{"compound": "gas-phase dissociation Ni(C2Me2)(CO)2 → Ni(CO)2 + MeC≡CMe", "system": "C2Me2: 2-butyne", "method": "r2SCAN-D4//ωB97X-D3(BJ)", "remark": "not checked against measurements", "bond strength (BDE, 0 K) [eV]": 1.84}
{"compound": "gas-phase dissociation ZnMe(nBu) → ZnMe + nBu", "method": "ωB97M-V//ωB97X-D3(BJ)", "remark": "not checked against measurements", "bond strength (BDE, 0 K) [eV]": 2.94}
{"compound": "splitting of a free RuO2F molecule into neutral RuOF and O fragments", "method": "ωB97M-V//ωB97X-D3(BJ)", "remark": "not checked against measurements; unsure, as CCSD(T) disagrees; a ground state's spin is unsure", "bond strength (BDE, 0 K) [eV]": 4.29}
{"compound": "gas-phase dissociation SeMe(SMe) → Se(SMe) + CH3", "method": "CCSD(T)//ωB97X-D3(BJ)", "remark": "not checked against measurements", "bond strength (BDE, 0 K) [eV]": 2.29}
{"compound": "splitting of a free H2O molecule into neutral OH and H fragments", "method": "PBE0-D3(BJ)//ωB97X-D3(BJ)", "remark": "not checked against measurements", "bond strength (BDE, 0 K) [eV]": 4.87}
{"compound": "the gas-phase dissociation C6HF5 → C6HF4 (SMILES Fc1[c]cc(F)c(F)c1F) + F", "system": "parent molecule: pentafluorobenzene", "method": "ωB97M-V//ωB97X-D3(BJ)", "remark": "not checked against measurements", "bond strength (BDE, 0 K) [eV]": 5.38}
{"compound": "splitting of a free MoCl2(NH2) molecule into neutral MoCl(NH2) and Cl fragments", "method": "B2GP-PLYP-D3(BJ)//ωB97X-D3(BJ)", "remark": "not checked against measurements", "bond strength (BDE, 0 K) [eV]": 4.23}
{"compound": "the gas-phase dissociation GaF(OH)2 → Ga(OH)2 + F", "method": "CCSD(T)//ωB97X-D3(BJ)", "remark": "not checked against measurements", "bond strength (BDE, 0 K) [eV]": 5.45}